First-principles data

We ran r2SCAN on Co2Ru5 (Cmcm) and found that its density is 11.52 g/cm³ and its energy above competing phases is 26 meV/atom. We ran r2SCAN on alpha-lanthanum metaborate and found that its density is 4.21 g/cm³, its energy above competing phases is 5 meV/atom and its cohesive energy is 6.90 eV/atom. In the lab, LaB3O6 (C2/c) shows a density of 4.2 g/cm³ (single crystal, X-ray density, X-ray diffraction). When Hf2MoO6 (P-1) is calculated with r²SCAN+U, the net moment per magnetic atom with spins free to turn is 2.00 μB. When lithium manganese(III,IV) oxide (No. 198) is calculated with r²SCAN+U, the density is 4.30 g/cm³ and the energy above competing phases is 5 meV/atom. Experimentally, LiMn2O4 (spinel, Fd-3m) has a density of 4.2 g/cm³ (theoretical density). When a (022̄1) slab of Fe1 Mn1 O6 Sr1 Y1 (No. 146) is calculated with r²SCAN+U, the surface energy is 1.40 J/m2. When Ca2SBr2 (P-3m1) is calculated with r²SCAN+rVV10, the volume is 28.1 Å³/atom. We ran r²SCAN+rVV10 on Ge1 Te6 Y2 Zr1 (No. 12) and found that its volume is 32.4 Å³/atom. When Co2 Cu1 O3 (No. 160) is calculated with r²SCAN+U, the density is 6.02 g/cm³ and the energy above competing phases is 68 meV/atom.